Task: estimate the r²SCAN+rVV10 result for monoclinic Y5SiSe5 (space group C2/m, No. 12).
Answer: bulk modulus 67 GPa

Task: estimate the r²SCAN result for K3TbSi2O7 (space group P63/mcm).
Answer: bulk modulus 96 GPa

Q: What does r²SCAN give for monoclinic BaTi2F10 (space group C2/c, No. 15)?
A: The bulk modulus is 52 GPa.

Task: estimate the r²SCAN result for tetragonal Sc5P4S (space group I4/m, No. 87).
Answer: bulk modulus 104 GPa

Task: estimate the r²SCAN result for tetragonal CeAcSbO2 (space group I4mm, No. 107).
Answer: bulk modulus 57 GPa

Q: What does r²SCAN give for tetragonal YTa2Ru3 (space group P4/mmm, No. 123)?
A: The bulk modulus is 186 GPa.

Task: estimate the r²SCAN result for Sc6SiAs2Se3 (space group C2/m).
Answer: bulk modulus 86 GPa

Q: What does r²SCAN give for orthorhombic PrRe4Si2 (space group Cmmm, No. 65)?
A: The bulk modulus is 177 GPa.